First-principles data

LAK on r2SCAN geometries run on amorphous oxide with a metal composition of In:Ga:Zn = 1:1:4, metal with a share of the trapped electrons at interstitial H (charge -1; with two electrons trapped on metals) (remark: such values missed their lab check, which had only other elements; a learned potential made the glass; some sites may ionize in a larger cell; some sites aren't minima in HSE06; some sites include a lasting rearrangement of the glass; most sites are probably less stable than at charge +1) finished: ¹¹⁵In C_Q magnitude (mean of 16 In sites) = 310 MHz, smallest absolute ¹¹⁵In quadrupole coupling constant C_Q among 16 sites where the atom is In = 172 MHz, magnitude of the ¹¹⁵In NQCC C_Q, highest of 16 In-occupied sites = 485 MHz, SD (1σ) of abs(C_Q) for ¹¹⁵In over 16 In sites = 100 MHz, average magnitude of C_Q = e²qQ/h for ¹¹⁵In over the 8 sites with In–O coordination number 3 = 338 MHz, average magnitude of C_Q = e²qQ/h for ¹¹⁵In over the 7 sites with In–O coordination number 4 = 292 MHz
transition-state theory with Eckart tunneling on ωB97M-V//ωB97X-D3(BJ) run on gas-phase silylation reaction SiH3Cl + SiH4 → Si2H6 + HCl (remark: not checked against measurements) finished: log₁₀ of the second-order rate constant (cm³ molecule⁻¹ s⁻¹) in the infinite-pressure limit at 100 °C = -47.0, log₁₀ of the second-order rate constant (cm³ molecule⁻¹ s⁻¹) in the infinite-pressure limit at 200 °C = -39.6, log₁₀ of the second-order rate constant (cm³ molecule⁻¹ s⁻¹) in the infinite-pressure limit at 300 °C = -34.7, log₁₀ of the second-order rate constant (cm³ molecule⁻¹ s⁻¹) in the infinite-pressure limit at 400 °C = -31.3
harmonic transition-state theory on optB88-vdW//rev-vdW-DF2 run on the reaction TiI4* → TiI3* + I* on Al-terminated Al3Ti(110) (remark: the same calculation in rev-vdW-DF2 missed its lab check on barriers) finished: log10(kf/s⁻¹) at 200 °C = 11.7, log10(kf/s⁻¹) at 300 °C = 11.9, log10(kf/s⁻¹) at 400 °C = 12.0, log10 of the reverse rate constant in s⁻¹ at 300 °C, per site at unit coverages = 10.5, log10 of the reaction probability per gas-surface collision at 300 °C = 0.0
HSE06 + Boltzmann transport with a constant mean free path run on L12 Pt3Ga (space group Pm-3m), r2SCAN structure (remark: the same calculation in r2SCAN missed its lab check; the lattice has imaginary phonons at 295 K in one or more functionals) finished: initial slope dρ_H/dB of the ordinary Hall resistivity at 295 K (negative if electron-like) = 2.01 ×10⁻¹⁰ m³/C
PBE0-D3(BJ)//ωB97X-D3(BJ) run on gas-phase dissociative ionization e⁻ + GaMe2(iPr) → GaMe2⁺ + iPr + 2 e⁻ (remark: not checked against measurements) finished: reaction threshold energy from thermochemistry at 0 K = 8.58 eV
ωB97M-V//ωB97X-D3(BJ) run on AsH(OH)⁺ + H + 2e⁻ channel in electron ionization of gaseous AsH2(OH) (remark: not checked against measurements) finished: reaction threshold energy from thermochemistry at 0 K = 11.16 eV
r2SCAN+rVV10 run on pseudomorphic Re on Nb(110), 1 monolayer finished: work function Φ = 4.64 eV, nearest-neighbour distance between first-layer atoms and substrate Nb atoms = 2.59 Å, Bader charge q per atom, first atomic layer = -0.50 e, surface-layer spin moment per atom, magnitude, from Hirshfeld analysis = 0.00 Bohr magnetons, d-band center (εd) of the topmost layer relative to EF = -0.56 eV
HSE06 on r2SCAN geometries run on amorphous oxide with a metal composition of In:Ga:Zn = 2:1:1, O atom (bonded to 1 In, 2 Ga and 1 Zn at 1.86 to 2.36 Å), pristine, quenched model 4 (remark: such values missed their lab check; a learned potential made the glass) finished: C_Q(¹⁷O) = -3.04 MHz
B2GP-PLYP-D3(BJ)//ωB97X-D3(BJ) run on the gas-phase dissociative ionization e⁻ + PHMe → PH⁺ + CH3 + 2 e⁻ (remark: not checked against measurements) finished: reaction threshold energy from thermochemistry at 0 K = 12.84 eV
rev-vdW-DF2//r2SCAN+rVV10 run on a-Si3N4 with 4.3 NH2/nm² and 4.3 NH/nm², Mo(CO)6 adsorbed on a full inhibitor layer of butylamine (bound by BuNH2 → C4H11N*; 1.7 per nm²), less one molecule per cell,, 1.16 nm² supercell (remark: not checked against measurements; one patch of a glass that a learned potential made; the slab has a lower form) finished: energy of molecular adsorption, with negative values meaning bound = -0.47 eV
r2SCAN+rVV10 run on (31-40)-plane 180° domain wall of wz-ZnO, IDB* structure, kink-kink separation 3.5 cells, kink-mediated wall motion using the existing kinks, ε_biax = -3% (⊥ polar axis) finished: mean Zn bond length inside a domain = 1.948 Å, average length of the bonds formed by Zn at the domain boundary = 1.943 Å, Zn mean bond length (moving domain wall, transition state) = 1.941 Å
HSE06 on r2SCAN geometries run on Si3Ge (P-4m2) with Bi on 4.17% of the Si sites (1.5×10²¹ cm⁻³), ordered alloy, periodic array of neutral dopants, site beside 2 Si and 2 Ge, at the undoped r2SCAN lattice, site symmetry mm2, no spin-orbit coupling (remark: not checked against measurements) finished: computed bandgap of the undoped material = 0.905 eV
HSE06 run on N-vacancy defect near the interface between Si3N4 and Si(111), a-Si3N4 side, 2.9 Å from interface 2, site with 3 Si nearest neighbors (remark: one site in one model; includes a wider rearrangement of the stack; this method missed its lab check) finished: energy of the +1/-1 charge transition level above the valence-band maximum of silicon = 0.16 eV, E_CBM(Si) − ε(+1/-1) = 0.96 eV, (+1/-1) charge transition level above the a-Si3N4 VBM = 1.49 eV, depth of the (+1/-1) defect level below the conduction band edge of amorphous Si3N4 = 2.95 eV
rev-vdW-DF2 on r2SCAN+rVV10 geometries run on borophosphosilicate glass (BPSG) with 3 B and 2 P atoms per 14 Si atoms (Si28B6P4O75 cell), one N2 molecule, bottleneck of one simulation box, ring composition Si9B2O11, nearest atom of the unperturbed glass 1.99 Å from the center, minimum guest–host separation r(N···B) = 2.56 Å (remark: not checked against measurements; the glass is a bond-switching model) finished: energy barrier for permeation from the gas phase to the highest saddle point on the most favourable path through the glass = 1.14 eV, migration barrier from the lowest-energy site to the highest saddle point on the most favorable path through the glass = 1.32 eV
rev-vdW-DF2 run on pristine Cu(111), ordered monolayer of the carboxylic acid C7H6O2 (R-COOH → RCOO* + ½ H2, R = phenyl), packing density 3.64 molecules/nm², 1 per supercell (remark: this kind of calculation missed its lab check; such changes were mostly too negative) finished: work-function modification Δϕ due to the coating = -1.09 eV
transition-state theory on optB88-vdW//r2SCAN+rVV10 (no better than guessing on published processes) run on pristine W(110) against a methylated amorphous SiO2 model of SiOCH bearing 2.8 Si-CH3 and 1.4 OH groups per nm², initial uptake of tricarbonyl(2,3-dimethylbutadiene)ruthenium with no inhibitor, precursor supplied at 10 Pa (remark: r2SCAN+rVV10 missed its lab check on sticking probabilities; first steps on ideal surfaces, not a film's selectivity; one patch of a glass that a learned potential made; the limits are for a further step that takes 1 s or no time; the slab may have a lower form; this approach missed its lab check on selectivity; uptake on SiOCH may be too low; uptake on W(110) may be too high) finished: lower bound on log10 of the ratio of uptake rates, W(110) to SiOCH, at 250 °C = 9.7, lower bound on log10 of the ratio of uptake rates, W(110) to SiOCH, at 350 °C = 9.2, upper limit of log10(R_W(110)/R_SiOCH) for uptake at 250 °C = 11.5, upper limit of log10(R_W(110)/R_SiOCH) for uptake at 350 °C = 11.7